DFT results

Calculations on Fr2KYBr6 (Fm-3m) with r²SCAN+rVV10 shifted to the HSE06 gap yield an onset of direct absorption at 10 per μm of 5.70 eV, a direct absorption at 589 nm of 0.00 per μm and an efficiency of an ideal solar cell 0.5 μm thick by direct absorption of 0.0 %. Calculations on Ti2Mo4Si5 (Ibam) with r2SCAN yield an interband ε2 (0.5 eV) of 61, an interband ε2 (0.75 eV) of 51, an interband ε2 (1 eV) of 33, an interband ε2 (1.25 eV) of 28, an interband ε2 (1.5 eV) of 24 and an interband ε2 (2 eV) of 22.